According to r²SCAN, MgGa2SiP4 (I-42m) has a formation energy of -0.51 eV per atom.